Computed values

r²SCAN predicts that tetragonal LiInO₂ (101) has a surface energy per unit area of 0.94 J/m^2.

r2SCAN+U predicts that monoclinic Ge₂MoO₆ (C2/c) has a calculated direct band gap of 1.43 eV.